{"formula": "AlClI3(ads) → AlI3(ads) + Cl(ads) on NiAl(110) with mixed Al/Ni termination", "xc": "optB88-vdW//rev-vdW-DF2", "remark": "this method puts whole depositions too far uphill; an adsorbate has partly split", "ΔE_rxn (species adsorbed separately) [eV]": 0.37}
{"formula": "CH2CNCH(ads) → CH2CNC(ads) + H(ads) on the Ir(111) surface", "xc": "optB88-vdW//rev-vdW-DF2", "remark": "not checked against measurements", "ΔE_rxn (species adsorbed separately) [eV]": 0.27}
{"formula": "amorphous Si2N2O with 1.7 NH2, 3.4 OH and 3.4 NH per nm²", "case": "reaction Ru(tmm)(CO)3 → Ru(tmm)(CO)2* + CO (Ru(tmm)(CO)3 = tricarbonyl(trimethylenemethane)ruthenium), 1.18 nm² cell", "xc": "rev-vdW-DF2//r2SCAN+rVV10", "remark": "not checked against measurements; its edge-sharing tetrahedra may be unusually reactive; one patch of a glass that a learned potential made; the slab has a lower form", "E(adsorbed products) − E(separated reactants) [eV]": 0.70, "net reaction energy with reactants and products at infinite separation [eV]": 0.90, "product desorption energy [eV]": 0.20}
{"formula": "SiF2CH3(a) → CH3(a) + SiF2(a) at the Si-terminated NiSi2(111) surface", "xc": "r2SCAN+rVV10//rev-vdW-DF2", "remark": "not checked against measurements", "ΔE_rxn (species adsorbed separately) [eV]": 0.26}
{"formula": "decomposition TiI4* → TiI3* + I* over Al-terminated γ-TiAl(110)", "xc": "optB88-vdW//rev-vdW-DF2", "remark": "this method puts whole depositions too far uphill; an adsorbed state has a lower form, perhaps behind a barrier", "ΔE_rxn (species adsorbed separately) [eV]": -1.33}
{"formula": "the reaction MoO(OH)I2* → MoOI2* + OH* on Mo(321)", "xc": "RPBE//rev-vdW-DF2", "remark": "this method puts whole depositions too far uphill; a bond is so stretched that an adsorbate may be little more than its pieces", "ΔE_rxn (species adsorbed separately) [eV]": -0.74}
{"formula": "Cu(CH3)* → Cu* + CH3* on the Cu(111) surface", "xc": "optB88-vdW//rev-vdW-DF2", "remark": "this method puts whole depositions too far uphill", "ΔE_rxn (species adsorbed separately) [eV]": 0.22}
{"formula": "AlI3 + RhCl3 → AlClI3 + RhCl2 reaction with all species adsorbed on Al/Rh-terminated RhAl(110)", "xc": "r2SCAN+rVV10//rev-vdW-DF2", "remark": "this method puts whole depositions too far uphill", "ΔE_rxn (species adsorbed separately) [eV]": -0.50}
{"formula": "amorphous SiO2 with 4.1 OH per 100 Å² of surface", "case": "reaction O-[C4H12NSi]* + Mo(NtBu)2(NMe2)2 → O-Mo(NtBu)2(NMe2)* + [C4H12NSi]NMe2 (Mo(NtBu)2(NMe2)2 = bis(tert-butylimido)bis(dimethylamido)molybdenum) at a full inhibitor layer of bis(dimethylamino)dimethylsilane (bound by SiMe2(NMe2)2 + H* → SiC4H12N* + C2H7N; 2.1 per nm²), 1.45 nm² supercell", "xc": "ωB97M-V//r2SCAN+rVV10", "remark": "not checked against measurements; one patch of a glass that a learned potential made; the slab has a lower form", "E(adsorbed products) − E(separated reactants) [eV]": 0.19, "net reaction energy with reactants and products at infinite separation [eV]": 0.01}
{"formula": "Al(C2H5)2(acac)* → Al(C2H5)2* + acac* on IrAl(110) (Al/Ir termination)", "case": "acac: acetylacetonate", "xc": "optB88-vdW//rev-vdW-DF2", "remark": "this method puts whole depositions too far uphill; a bond is so stretched that an adsorbate may be little more than its pieces", "ΔE_rxn (species adsorbed separately) [eV]": 0.54}
{"formula": "CH3OH(a) → CH3(a) + OH(a) at the Al-terminated RuAl(100) surface", "xc": "rev-vdW-DF2", "remark": "not checked against measurements", "ΔE_rxn (species adsorbed separately) [eV]": -1.67}
{"formula": "CH3Cl* → CH3* + Cl* step on ruthenium/silicon-terminated CsCl-type RuSi(110)", "xc": "optB88-vdW//rev-vdW-DF2", "remark": "not checked against measurements", "ΔE_rxn (species adsorbed separately) [eV]": -0.50}
{"formula": "otherwise clean Si (001)-2×1 surface with +3.0% in-plane lattice strain", "case": "reaction Cl* + H* → HCl(g) (recombinative desorption) at the two atoms of one dimer (Si-Cl and Si-H), 2.51 nm² surface cell", "xc": "HSE06-D3(BJ)//r2SCAN+rVV10", "remark": "not checked against measurements; a bare dimer is flat rather than buckled in some state; on this stretched face a flat dimer may be lower", "reaction energy ΔEr to the isolated products [eV]": 2.92}
{"formula": "CH2CH(C)O(ads) → CHCH(C)O(ads) + H(ads) on the Rh(211) surface", "xc": "r2SCAN+rVV10//rev-vdW-DF2", "remark": "not checked against measurements; the slab's lower magnetic state isn't used", "ΔE_rxn (species adsorbed separately) [eV]": 0.17}
{"formula": "amorphous Si3N4 with 4.3 NH2 and 4.3 NH per nm²", "case": "reaction Ru(dmbd)(CO)3 → Ru(dmbd)(CO)2* + CO (Ru(dmbd)(CO)3 = tricarbonyl(2,3-dimethylbutadiene)ruthenium) at a full inhibitor layer of acetic acid (bound by AcOH + NH2* → C2H3O2* + NH3; 4.3 per nm²), less one molecule per cell,, 1.16 nm² cell", "xc": "HSE06-D3(BJ)//r2SCAN+rVV10", "remark": "not checked against measurements; its edge-sharing tetrahedra may be unusually reactive; one patch of a glass that a learned potential made; the separated products may be too high; the slab has a lower form", "net reaction energy with reactants and products at infinite separation [eV]": 0.66}
{"formula": "splitting of chemisorbed AlH3Br into adsorbed AlH3 and a bromine adatom on Al-terminated Al3Ti(110)", "xc": "optB88-vdW//rev-vdW-DF2", "remark": "this method puts whole depositions too far uphill", "ΔE_rxn (species adsorbed separately) [eV]": 0.05}
{"formula": "hydroxylated monoclinic ZrO2(-111), with 4.5 bridging OH per nm²", "case": "reaction C4H10O3P* + H2O → BuPO3H2 + OH* at a full inhibitor layer of butylphosphonic acid (bound by BuPO3H2 + OH* → PC4H10O3* + H2O; 4.5 per nm²), 1.33 nm² cell", "xc": "rev-vdW-DF2//r2SCAN+rVV10", "remark": "r2SCAN+rVV10 missed its lab check on layers' densities and losses; other bonds change too; the reference surface relaxed to a lower form", "net reaction energy with reactants and products at infinite separation [eV]": 1.66, "product desorption energy [eV]": 1.31}
{"formula": "splitting of chemisorbed SiClF3 into adsorbed SiF3 and a chlorine adatom on Si-terminated TaSi2(10-12)", "xc": "r2SCAN+rVV10//rev-vdW-DF2", "remark": "not checked against measurements", "ΔE_rxn (species adsorbed separately) [eV]": -0.89}
{"formula": "CNC(CH2)NC* → CH2CNC* + CN* on Ru(0001) precovered with 9.8 O atoms/nm²", "case": "surface cell area 1.02 nm²", "xc": "RPBE//rev-vdW-DF2", "remark": "not checked against measurements", "ΔE_rxn (species adsorbed separately) [eV]": 1.83}
{"formula": "bare W(110) slab", "case": "reaction Hthd → thd* + H* (by O-H scission; Hthd = 2,2,6,6-tetramethyl-3,5-heptanedione (enol)), 1.48 nm² supercell", "xc": "rev-vdW-DF2//r2SCAN+rVV10", "remark": "not checked against measurements", "reaction energy from the separated reactants to the adsorbed products, with the surface annealed [eV]": -3.99}
{"formula": "amorphous Ta2O5 with 4.7 OH per 100 Å² of surface", "case": "reaction [C2H3O2]H* + Hf(NMe2)4 → [C2H3O2]Hf(NMe2)3* + HNMe2 (Hf(NMe2)4 = tetrakis(dimethylamido)hafnium) at a full inhibitor layer of acetic acid (bound by AcOH + OH* → C2H3O2* + H2O; 3.9 per nm²), 1.27 nm² supercell", "xc": "HSE06-D3(BJ)//r2SCAN+rVV10", "remark": "not checked against measurements; one patch of a glass that a learned potential made; the slab has a lower form", "E(adsorbed products) − E(separated reactants) [eV]": -2.73, "net reaction energy with reactants and products at infinite separation [eV]": -2.06}
{"formula": "reaction Rh(Me-amd)* + H* → Rh* + HMe-amd* on Si-terminated MnP-type RhSi(011) (axes b < a < c)", "case": "HMe-amd: N,N'-dimethylacetamidine, Me-amd: N,N'-dimethylacetamidinate", "xc": "r2SCAN+rVV10//rev-vdW-DF2", "remark": "this method puts whole depositions too far uphill", "ΔE_rxn (species adsorbed separately) [eV]": 0.54}
{"formula": "bare TiN(100)", "case": "reaction RuO4 → RuO3* + O* at a full inhibitor layer of CF3COOH (bound by CF3COOH → C2O2F3* + ½ H2; 5.6 per nm²), 1.78 nm² cell", "xc": "r2SCAN+rVV10", "remark": "not checked against measurements; other bonds change too; the inhibitors move aside, over an unknown barrier", "E(adsorbed products) − E(separated reactants) [eV]": -0.29}
{"formula": "elementary step BHOC(CH3)(CHC(CH3)(O))(ads) → acac(ads) + BH(ads) on the Ni(111) surface", "case": "acac: acetylacetonate", "xc": "r2SCAN+rVV10//rev-vdW-DF2", "remark": "not checked against measurements", "ΔE_rxn (species adsorbed separately) [eV]": 0.46}
{"formula": "Si3H8* → SiH3SiH2* + SiH3* over the Si-terminated (011) facet of PtSi (b < a < c)", "xc": "rev-vdW-DF2", "remark": "not checked against measurements", "ΔE_rxn (species adsorbed separately) [eV]": -1.57}
{"formula": "reaction Mo(OH)* → Mo* + OH* on Si-terminated hexagonal MoSi2(10-11)", "xc": "r2SCAN+rVV10//rev-vdW-DF2", "remark": "this method puts whole depositions too far uphill", "ΔE_rxn (species adsorbed separately) [eV]": 0.48}
{"formula": "AlH(CH3)2Br(ads) → AlH(CH3)2(ads) + Br(ads) on Al3Sc(111) with mixed Al/Sc termination", "xc": "r2SCAN+rVV10//rev-vdW-DF2", "remark": "this method puts whole depositions too far uphill", "ΔE_rxn (species adsorbed separately) [eV]": -0.24}
{"formula": "amorphous TiO2 with 4.1 OH per 100 Å² of surface", "case": "reaction O-H* + MoOF4 → O-MoOF3* + HF, 1.46 nm² supercell", "xc": "ωB97M-V//r2SCAN+rVV10", "remark": "not checked against measurements; one patch of a glass that a learned potential made", "E(adsorbed products) − E(separated reactants) [eV]": -0.90, "net reaction energy with reactants and products at infinite separation [eV]": -0.45, "energy of the separated products relative to the separated reactants, with surface annealing [eV]": -0.56, "product desorption energy [eV]": 0.45}
{"formula": "SiOₓ glass (x = 1.75, simulated as Si40O70)", "case": "reaction Si-O + HF → Si-F + H-O of one molecule with one Si-O bond, attack at the Si of one SiO4 unit, 1.62 Å bond taken as typical, leaving O shared by 2 Si with a bridging angle of 135°", "xc": "rev-vdW-DF2 on r2SCAN+rVV10 geometries", "remark": "the same calculation in r2SCAN+rVV10 missed its lab check on reaction energies; the glass is a bond-switching model; the attacked bond doesn't fully break", "ΔrE relative to the infinitely separated molecule and glass, negative if exoergic [eV]": 0.72}
{"formula": "amorphous WO3 with 4.1 × 10¹⁴ OH/cm² (model of W native oxide)", "case": "reaction [C4H10O3P]* + Ru(tmm)(CO)3 → [C4H10O3P]Ru(tmm)(CO)2* + CO (Ru(tmm)(CO)3 = tricarbonyl(trimethylenemethane)ruthenium) at a full inhibitor layer of butylphosphonic acid (bound by BuPO3H2 + OH* → PC4H10O3* + H2O; 1.4 per nm²), less one molecule per cell,, 1.46 nm² supercell", "xc": "HSE06-D3(BJ)//r2SCAN+rVV10", "remark": "not checked against measurements; one patch of a glass that a learned potential made", "E(adsorbed products) − E(separated reactants) [eV]": 1.01, "net reaction energy with reactants and products at infinite separation [eV]": 1.27}
{"formula": "Ta(CH3O)3(NH)* → Ta(CH3OH)(CH3O)2N* on the N-terminated ε-TaN(10-11) surface", "xc": "r2SCAN+rVV10//rev-vdW-DF2", "remark": "this method puts whole depositions too far uphill", "ΔE_rxn (species adsorbed separately) [eV]": 0.89}
{"formula": "SiH2I2(ads) → SiH2I(ads) + I(ads) on CoSi(100) with mixed Co/Si termination", "xc": "optB88-vdW//rev-vdW-DF2", "remark": "not checked against measurements; an adsorbate has partly split", "ΔE_rxn (species adsorbed separately) [eV]": -0.39}